DFT results

Task: estimate the rVV10 result for an ultrathin sheet of TaNi$_2$Te$_3$ (space group P2$_1$/m, No. 11) (2-layer).
Answer: energy of cleavage 0.48 J m⁻²

Q: What does DFT-LDA give for Ag4Hg2Sn2SeS7 (space group P1) (remark: doubtful: it includes the strain energy of another functional's geometry)?
A: The alloy formation enthalpy from the Pmn21 parent compounds Ag$_2$HgSnSe$_4$ and Ag$_2$HgSnS$_4$ is -1.333 meV atom⁻¹.